Crystal, Space group, System, Functional, Remark, Result
Nb2PdS4, P-1, -, PBEsol+DMFT, -, theoretical band gap 0.00 eV
BaCuAgO2, C2/c, -, DFT (PBEsol), -, volume 17.2 Å³/atom
FeAl2B2, P4/mbm, -, HSE06 hybrid DFT, -, density of states within about 0.4 eV of the Fermi level 0.230 states/eV per atom; spin polarisation near the Fermi level -40.36 %; largest spin moment on one atom 1.597 μB
CaLa3Te4, Cmmm, "neutral tellurium vacancy (V_Te) (next to 1 Ca and 5 La), 32-atom supercell, elemental reference states", HSE06 hybrid DFT, doubtful: it includes the strain energy of another functional's geometry, formation energy 4.21 eV